Calculated properties

crystal & space group & case & theory & average volume per atom [Å^3/atom] \\
\hline
K2SrSnTe4 & I-42m & +1.5% uniaxial strain along [100] & SevenNet-0+D3(BJ) (machine-learned potential) & 34.2 \\
Ru-Co-Ag compound RuCo2Ag & No. 156 & under 3 GPa pressure & OFR2 & 12.7 \\
Ba3Y2S6 & I4/mmm & - & r2SCAN-L & 30.1 \\
Cu-Au-Sn compound CuAuSn8 & No. 21 & - & hybrid DFT (HSE06) & 24.6 \\
Sr2CaMgZn2N4 & No. 38 & - & hybrid DFT (HSE06) & 16.9 \\
InGaPSb & No. 25 & biaxially strained by +2% in the (100) plane & DFT (r2SCAN) & 28.0 \\
PTeSe & No. 12 & - & PET-OMAD-S (machine-learned potential) & 23.2 \\
rubidium aluminum bromide RbAlBr6 & No. 1 & - & hybrid DFT (HSE06) & 43.2 \\